formula  system  theory  remark  result
C on O's site with added F near the interface of amorphous SiO2 on amorphous InGaZnO4  4.0 Å into the amorphous InGaZnO4 from interface 1  TASK  one site in one model; the glass itself may hold the carrier; includes a wider rearrangement of the stack; an unsure charge correction; the same calculation in HSE06 missed its lab check  trap energy ET − EV for the +5/+3 transition, with respect to the a-InGaZnO4 valence band 2.31 eV
N on O's site near the interface of amorphous Al2O3 on amorphous InGaZnO4  2.6 Å into the amorphous Al2O3 from interface 2, at a site bonded to 2 Al  HSE06 hybrid DFT  one site in one model; includes a wider rearrangement of the stack; not converged with the cell's size; an unsure charge correction; its depth differs with its charge; this method missed its lab check  trap energy ET − EV for the +5/+4 transition, with respect to the a-InGaZnO4 valence band 1.05 eV; trap level (+5/+4) below EC of a-InGaZnO4 1.57 eV; trap energy ET − EV for the +5/+4 transition, with respect to the a-Al2O3 valence band 0.83 eV; trap level (+5/+4) below EC of a-Al2O3 4.61 eV; trap energy ET − EV for the +4/+1 transition, with respect to the a-InGaZnO4 valence band 1.58 eV; trap level (+4/+1) below EC of a-InGaZnO4 1.05 eV